Computed values

Crystal	Symmetry	Case	Method	Remark	Result
amorphous SiO2 bearing 4.1 OH groups per square nanometer	-	S atom (in C2H5S; bonded to C, and to Si of the surface) of the adsorbed product of the step OH* + EtSH → SEt* + H2O, coverage 0.69 per nm²	PBEsol ΔSCF on r2SCAN+rVV10 geometries	its lab check passed, but had no case like this; one small patch, and a learned potential made the glass; the surface is metastable, as it has a lower form; the product may have lower forms	EB(S 2p3/2) (adsorbate-free surface E_vac = 0, calibrated to one experimental line) 168.39 eV
tetragonal (P42/nmc) ZrO2 with In on 12.5% of the cation sites and Nb on 12.5% of the cation sites	-	stress-free, one quasi-random Zr24In4Nb4O64 cell	HSE06 on r2SCAN+rVV10 geometries	not checked against measurements	theoretical Eg (counting any defect levels) 4.82 eV
[Si(C2O4)(OH)4]2- + C2H2O4 = [Si(C2O4)2(OH)2]2- + 2 H2O (aqueous)	-	ligand, in any protonation state: oxalate	PBE0-D3(BJ)/SMD//B3LYP-D4 with 12 explicit outer waters	not checked against measurements, and ωB97M-V/SMD's mean absolute error on binding constants is 1.8 log units	log K at 25 °C 13.1
Br atom transfer from adsorbed SiHBr3 to the Si-terminated (112) surface of tetragonal MoSi2, leaving SiHBr2*	-	-	optB88-vdW//rev-vdW-DF2	not checked against measurements	reaction energy with each species adsorbed separately -1.43 eV
an O vacancy near the interface of amorphous HfO2 on amorphous SiO2	-	2.0 Å into the amorphous HfO2 from interface 1, total charge +1, reaction: H in the O vacancy → the vacancy + H on a nearby anion	HSE06 + transition-state theory with a kT/h prefactor	one path at one site in one model; the products have a lower arrangement; not checked against measurements	log10 kr (s⁻¹, ZPE-corrected, T = 125 °C) 10.0; log10 kr (s⁻¹, ZPE-corrected, T = 400 °C) 11.4
amorphous In-Zn oxide (In:Zn = 1:2)	-	O atom (bonded to 1 In and 3 Zn at 1.90 to 2.37 Å), defect-free, quenched sample 2	r2SCAN with semicore states	such values missed their lab check; a learned potential made the glass	¹⁷O quadrupolar coupling constant C_Q -2.97 MHz
CoSi2 (cobalt disilicide)	Fm-3m, No. 225	randomly distributed B_Si substitutional defects, 2.9 per 100 lattice sites, or 4% of the Si sites	LDA on PBEsol geometries	-	Fermi-level DOS per atom 0.33 states/(eV atom)
pristine α-Al2O3(0001)	-	ordered monolayer of the thiol C11H22S (R-SH → RS* + H*, R = undec-10-enyl, H* on a surface anion), 2.56 molecules per nm², 1 per cell	rev-vdW-DF2	this kind of calculation missed its lab check; such tilts were far too large	chain tilt θt away from the perpendicular to the surface 63 deg
GaN (gallium(III) nitride)	-	point defect Mn_Ga, charge 0, spin 2, about C3v symmetry, nucleus: Ga with 4 N at 1.95 to 1.96 Å, 3.17 Å from the atom with the most spin, mean of 3 alike	PBEsol on HSE06 geometries	the isotropic part lacks core polarization	⁶⁹Ga isotropic hyperfine coupling 8.58 MHz; axial hyperfine coupling constant b of ⁶⁹Ga (with A∥ = a + 2b) 0.55 MHz
free-standing (100) film of 4 cation layers cut from body-centred tetragonal (P42/mnm) ZnO	-	indexed on a 5.5 × 5.5 × 3.3 Å cell, bare	one-shot HSE06 on r2SCAN+rVV10 orbitals and geometries	not checked against measurements; the k-mesh can miss a band edge	E_vac − E_VBM averaged over both surfaces 6.92 eV; mean electron affinity of the two faces 4.16 eV; theoretical Eg (counting any surface states) 2.76 eV
mixed OH- and H-terminated Si(100)-(2×1), one of each on every dimer, OH all on one side of the dimer row	-	reaction O-H* + O-Si(SiCl3)Cl2* → (O)2Si(SiCl3)Cl* + HCl (later ligand exchange; following O-H* + Si2Cl6 → O-Si(SiCl3)Cl2* + HCl; the grafted Si is bonded to one O of the surface; SiCl3 = trichlorosilyl), 1.18 nm² cell	rev-vdW-DF2//r2SCAN+rVV10	r2SCAN+rVV10 missed its lab check on barriers; may be largely strain	reaction barrier 1.08 eV; activation energy of the reverse reaction starting from the adsorbed products 0.29 eV
clean TiC(100)	-	etch step NF3(g) → F (on 1 Ti) + NF2 (on 1 Ti) (NF3 breaking its N-F bond), 1.21 nm² cell	r2SCAN+rVV10	not checked against measurements	adsorption energy of the unreacted molecule (negative = exothermic) -0.42 eV